With vdW-DF2, we obtain for SSiZr [P4/nmm, no. 129] an isotropic shear modulus of 70.3 GPa, an isotropic Young's modulus of 172 GPa, an isotropic Poisson's ratio of 0.221, an elastic constant C11 of 217 GPa, an elastic constant C12 of 49.2 GPa and an elastic constant C13 of 69.7 GPa.